rev-vdW-DF2 run on breakdown of IrH(PF₃)₄* into IrH(PF₃)₃* and PF₃* on an Ir(111) surface carrying a preadsorbed P layer of 5.0 atoms per nm², cell cross-section 1.61 nm^2 (remark: this method missed its lab check on clean surfaces' barriers) finished: activation energy (Ea) relative to the adsorbed reactant state = 0.85 eV, ETS − E(gas-phase reactant) = 0.29 eV
transition-state theory on rev-vdW-DF2//r2SCAN+rVV10 run on β-Si₃N₄(0001) with respective NH₂ and NH surface densities of 6.0 and 6.0 nm⁻², reaction N-H* + SiH3(NEt2) → N-SiH3* + HNEt2 (first ligand exchange), slab area 1.50 nm² per cell (remark: r2SCAN+rVV10 missed its lab check on barriers) finished: base-10 log of the elementary-step rate constant, in s⁻¹, from the adsorbed initial state at 100 °C = -3.0, base-10 log of the elementary-step rate constant, in s⁻¹, from the adsorbed initial state at 200 °C = 0.1, base-10 log of the elementary-step rate constant, in s⁻¹, from the adsorbed initial state at 300 °C = 2.1, base-10 log of the elementary-step rate constant, in s⁻¹, from the adsorbed initial state at 400 °C = 3.5
LAK on r2SCAN geometries run on amorphous In-Ga oxide (In:Ga = 1:5), Ga atom (bonded to 4 O; 3.80 Å from the defect) at an O vacancy (charge 0; the missing O was bonded to 3 Ga; nearest metals Ga at 1.5 Å, Ga at 1.6 Å, Ga at 2.3 Å, In at 3.5 Å and Ga at 3.7 Å) (remark: such values missed their lab check; a learned potential made the glass) finished: ⁷¹Ga quadrupolar coupling constant C_Q = -26.6 MHz
DFT (PBEsol) run on substitutionally doped TiO₂ (α-PbO₂ prototype, 16 formula units) with V occupying 1 of the Ti sites and N occupying 1 of the O sites, minimum-energy configuration among those examined, at zero applied stress (remark: the same calculation in r2SCAN+rVV10 missed its lab check; these methods wrongly put other TiO2 phases below rutile; the α-PbO2-type cell's phonons weren't tested) finished: energy relative to rutile = -17.0 meV per formula unit
HSE06 on r2SCAN geometries run on amorphous In-Ga-Zn oxide (In:Ga:Zn = 2:1:2), O atom (bonded to 1 In and 2 Ga at 1.83 to 2.15 Å), defect-free, quenched sample 7 (remark: such values missed their lab check; a learned potential made the glass) finished: NQCC C_Q for ¹⁷O = 5.08 MHz
r2SCAN molecular dynamics run on Cl-covered α-cristobalite SiO₂(101) (4.9 Cl atoms/nm²), one impact of a neutral 25 eV Ar atom, incident along the surface normal, aim point 0.1 Å from the topmost Si, trajectory 0.79 Å from Cl (1.9 Å above the top) and 0.10 Å from a top Si, T = 0 K, depth measured down from the topmost host atom (negative above) (remark: one trajectory, not a mean) finished: substrate kinetic energy Ek at 357.5 fs = 5.63 eV
DFT (r2SCAN) run on amorphous multicomponent oxide with In, Ga and Zn cations in a mole ratio of 2:3:1, O atom (bonded to 1 In and 2 Ga; 3.01 Å from the defect) at an O vacancy (charge +2; the missing O was bonded to 1 In, 1 Ga and 1 Zn; nearest metals Zn at 2.3 Å, In at 2.4 Å, Ga at 2.6 Å, In at 3.0 Å and In at 3.2 Å) (remark: such values missed their lab check; a learned potential made the glass; includes a lasting rearrangement of the glass) finished: NQCC C_Q for ¹⁷O = 4.97 MHz, quadrupolar asymmetry parameter ηQ = 0.28
detailed balance with unit sticking on optB88-vdW//rev-vdW-DF2 run on Mo(C6H6)2 adsorbed on Si-terminated Mo5Si3(110) (remark: the same calculation in rev-vdW-DF2 missed its lab check on binding energies) finished: log10 of the rate constant for desorption in s⁻¹ at 200 °C = 4.4, log10 of the rate constant for desorption in s⁻¹ at 300 °C = 6.4, log10 of the rate constant for desorption in s⁻¹ at 400 °C = 7.8
PBE0-D3(BJ)//ωB97X-D3(BJ) run on ligand-transfer intermediate in the gas-phase reaction SnCl₂ + BBr₃ → SnBrCl + BBr₂Cl, singlet state, old and new bonds both present (remark: not checked against measurements) finished: ΔH(298 K) relative to separated reactants = -45.9 kJ/mol
PBE0-D3(BJ)/SMD//B3LYP-D4 run on Si-H bond of Si(SiH₃)(OH)₂-H, a cluster model of Si, cleaved in water by F⁻ with NH₄⁺, associative route in 1 M pre-associated etchant with 3 extra explicit solvent waters (remark: this method missed its lab check) finished: G(reactant complex) − G(separated reactants) at 25 °C = 6.7 kJ/mol, Gibbs energy of activation Δ‡G for TS1 measured from the isolated reactants (formation of the Si-F bond, 25 °C) = 34.5 kJ/mol, ΔG(INT) vs. separated reactants (adduct, 25 °C) = 26.1 kJ/mol, ΔG_TS2 (Si-H breaking + H transfer, T = 25 °C, relative to the free reactants) = 55.7 kJ/mol, relative free energy of the product complex (PC) at 25 °C, with the sum of the isolated reactants set to zero = -61.1 kJ/mol
hybrid DFT (HSE06) run on cubic Y₂O₃ (Ia3̄, cubic), substitutional Fe on the Y site, charge +1, spin 2, on the Y site with 6 O at a mean 2.28 Å, about Ci symmetry, nucleus: Y with 6 O at 2.23 to 2.43 Å, 3.47 Å from the atom with the most spin, mean of 2 alike (remark: hardly checked against measurements for such a metal; the isotropic part lacks core polarization) finished: ⁸⁹Y isotropic hyperfine coupling constant = -0.89 MHz, axial component b of the ⁸⁹Y hyperfine tensor (where A∥ = a + 2b) = -0.16 MHz
DFT (PBEsol) run on Cu (Fm-3m), ordered alloy with Zr on 1 of 16 Cu sites, neutral Cu15Zr cell of symmetry Fmmm finished: average lattice constant a (per host unit cell) = 3.635 Å
ωB97M-V//r2SCAN+rVV10 run on fluorinated bixbyite In₂O₃(111) with 3.4 F/nm², ligand transfer F* + HCOOH → HCOO* + HF, which hands HCOO to a top In atom (originally bonded to 3 O and 3 F), 1.78 nm^2 surface supercell (remark: not checked against measurements; the ligand ends on another atom) finished: overall reaction energy, separated reactants to separated products = -0.60 eV
PBEsol ΔSCF on r2SCAN+rVV10 geometries run on bare β-Ga2O3(010), Ge atom (in GeH3; bonded to 3 H, and to O of the surface) of reacted GeH4 (split into GeH3 (on O) and H (on Ga)), coverage 0.73 per nm² (remark: its lab check passed, but had no case like this; the surface is metastable, as it has a lower form; a 3p hole stands in for the 3d one; other products may be lower) finished: Ge 3d5/2 binding energy (referenced to the vacuum level of the adsorbate-free surface, calibrated to one measured line) = 36.88 eV
rev-vdW-DF2 run on SiH₂I₂* → SiHI₂* + H* over Si-terminated TaSi₂(101̄2) in the presence of 7.9 CH₃ per nm², cell cross-section 1.53 nm^2 (remark: this method missed its lab check on clean surfaces' barriers; the layer has a lower arrangement that the search missed; the surface itself rearranges; the saddle is mainly another motion than the bond's breaking; it binds differently on the clean surface; the clean surface's value is doubtful) finished: ETS(covered) − ETS(clean), both relative to the gas phase = 1.36 eV
harmonic transition-state theory on r2SCAN+rVV10//rev-vdW-DF2 run on reaction Si3H8* → SiH3SiH2SiH2* + H* on Si-terminated C54-TiSi2(111) precovered with 3.9 (Cp) per nm², cell cross-section 1.82 nm^2 (remark: the same calculation in rev-vdW-DF2 missed its lab check on clean surfaces' barriers; it may split as it lands; the layer has a lower arrangement that the search missed; the barrier may be too high, as the path starts above the reactants' lowest state; the barrier may be too low, as DFT didn't follow the whole path) finished: log10 of the forward rate coefficient in s⁻¹ at 200 °C = -6.9, log10 of the forward rate coefficient in s⁻¹ at 300 °C = -3.7, log10 of the forward rate coefficient in s⁻¹ at 400 °C = -1.4
TASK run on C vacancy with added H near the interface of SiO₂ on the polar faces of 4H-SiC, 3.8 Å into the 4H-SiC from its (0001) silicon-face interface with SiO₂ (interface 1) (remark: one site in one model; the passivant doesn't stay bonded at the defect; the same calculation in HSE06 missed its lab check) finished: ε(0/-1) − E_VBM, 4H-SiC = 1.99 eV
r2SCAN+rVV10 run on hydroxylated hexagonal La2O3(0001), with 10.0 OH per nm², etch step *La + *OH + HF(g) → *La-F + H2O(g) (HF turning OH into H2O), supercell cross-section 1.20 nm² (remark: not checked against measurements; a better way to the gas may need less; the surface has many forms, and lower ones may exist; the surface is metastable, as it has a lower form) finished: E_des of the gaseous product = 0.69 eV
r2SCAN on r2SCAN+rVV10 geometries run on amorphous Hf2Si2O5N2, reaction Si-O + NH3 → Si-NH2 + H-O of one molecule with one Si-O bond, at one 1.61 Å bond picked for a low transition state, with the attacked Si bonded to 3 O and 1 N, and the leaving O to 1 Si and 1 Hf at an angle of 166° to the bond (remark: not checked against measurements; a learned potential made the glass; other bonds change too; the search is unsure in glasses with a metal) finished: pre-reactive complex energy relative to the separated reactants (free molecule and empty glass) = -0.39 eV
ωB97M-V/SMD//B3LYP-D4 run on the third transition state in the aqueous cleavage of the Ge-O bond of Ge(OH)-OGeOH (a cluster model of GeO) by HF, 3 further explicit waters, etchant at 1 mol/L, associative path; at this point: H transfer finished: Ge(central)–O(leaving) Wiberg index = 0.60, central Ge atomic charge (IAO) = 0.88 e, IAO partial charge of the leaving oxygen atom = -0.83 e
BEEF-vdW on rev-vdW-DF2 geometries run on bare Ti(0001), ordered monolayer of the carboxylic acid C13H26O2 (R-COOH → RCOO* + ½ H2, R = dodecyl), 5.39 molecules per nm², 2 per cell (remark: not checked against measurements; r2SCAN+rVV10's magnetism here may be an artefact; a carboxylate has bent over, and binds through its carbon too; without spin, though the layer may be magnetic) finished: energy change per molecule on reaction of the gas with the uncoated surface (negative if energy is released) = -4.47 eV
RPBE on r2SCAN geometries run on substitutional Ge on the W site in amorphous WSi₂, arithmetic mean over sites (remark: not checked against measurements; a learned potential made the glass) finished: substitution energy with bulk Ge and bulk W as reference states = 1.75 eV
HSE06 (partly with r2SCAN force constants) + T-matrix and Boltzmann transport run on B3 AlP, substitutional Cr on the Al site, defect conc. 1E20/cm3, q = +1, 2 unpaired e⁻, excl. free-carrier scattering (remark: the same calculation in r2SCAN missed its lab check on dopants that give free carriers; the defect's scattering is probably a little low; leaves out scattering by the defect's spin or reorientation) finished: κL reduction at 300 K = 39 %, 1/κ_defective − 1/κ_pristine at 300 K = 6.2 m K/kW
r2SCAN-D4/SMD//B3LYP-D4 run on the aqueous reaction HCl + Cd(OH)(TeH)(H2O)2 → CdCl(OH)(H2O)2 + TeH2, undissociated molecules at 1 mol/L in pure water, no explicit solvent (remark: checked against only a few measurements) finished: reaction free energy at 25 °C = -12.5 kJ/mol
DFT (PBEsol) run on otherwise hydrogen-covered silicon (111) face, band of the Si-H stretch of SiH bonded to three Si (one mode per cell) at the reacting site after the step Si2H6(g) → Si2H5* + H* (at two neighbouring top atoms (bare Si and bare Si)), supercell cross-section 1.2 nm² (remark: not checked against measurements; the product may have lower forms; rough, from few k-points) finished: IR intensity per cell summed over both in-plane directions = 1.3 km/mol
RPBE on r2SCAN+rVV10 geometries run on T-phase (P4mm) PbZr₀.₅Ti₀.₅O₃ (001) layer between two grounded Au (001) contacts, 17 cation planes thick, ending in PbO, ordered alloy, fcc Au strained to fit the film, abrupt single-domain model (remark: not checked against measurements) finished: out-of-plane internal field E_int in the film (positive if parallel to the polarization) = -3.3 MV/cm
LAK on r2SCAN geometries run on amorphous Ga-Zn mixed oxide with a molar Ga-to-Zn ratio of 5:1, O atom (bonded to 3 Ga; 3.33 Å from the defect) at interstitial H (charge -1; as a hydroxyl; nearest metals Ga at 2.4 Å, Ga at 2.5 Å, Ga at 2.6 Å, Ga at 2.6 Å and Ga at 2.9 Å) (remark: such values missed their lab check; a learned potential made the glass; metals trap two of the electrons; includes a lasting rearrangement of the glass) finished: NQCC C_Q for ¹⁷O = 4.81 MHz
r2SCAN on HSE06 geometries run on zinc-blende SiGe, complex of substitutional P on the Ge site and the O interstitial, an ordered alloy, charge 0, spin 1/2, about Cs symmetry, nucleus: Ge with 4 Si at 2.40 to 2.41 Å, 7.86 Å from the atom with the most spin, mean of 4 alike (remark: this charge is never the stable one; probably depends on the cell's size; sensitive to the k-mesh; rough, as it's sensitive to the k-mesh; the isotropic part lacks core polarization) finished: ⁷³Ge isotropic HF parameter a = -12.0 MHz, ⁷³Ge dipolar hyperfine constant T (A∥ = a_iso + 2T) = -0.25 MHz
hybrid DFT (HSE06) run on interstitial O near the interface of Al2O3 on 4H-SiC(0001), 0.4 Å into the amorphous Al2O3 from interface 2, the C face, (000-1), of 4H-SiC against Al2O3, bonded to 3 Si at charge +2, bonded to 2 Al + 1 C at charge -2, Fermi level at the VBM of 4H-SiC, against O2 molecules (remark: one site in one model; includes a wider rearrangement of the stack; the defect moves or rebonds away from this site; its depth differs with its charge; not checked against measurements) finished: defect formation energy in charge state +2 = -4.74 eV, defect formation energy in charge state +1 = -2.71 eV
r2SCAN+rVV10//rev-vdW-DF2 run on reaction Ir(acac)(CO)* → Ir(acac)* + CO* on Si-terminated IrSi(011) (axes b < a < c), acac: acetylacetonate (remark: the same calculation in rev-vdW-DF2 missed its lab check) finished: activation energy (Ea) relative to the adsorbed reactant state = 1.67 eV
RPBE on rescaled r2SCAN geometries run on MoP (P6̄m2, hexagonal), B at a vacancy trap on the P sublattice, B–Mo coordination number 6, E_f(V_P) included, reference states: rhombohedral α-B and elemental P (remark: not checked against measurements) finished: solution energy without ZPE correction = 1.03 eV
rev-vdW-DF2 run on the reaction CH3CO* → CH3C* + O* on Al-terminated NiAl(100) (remark: not checked against measurements) finished: ΔrE for separately adsorbed species = -0.73 eV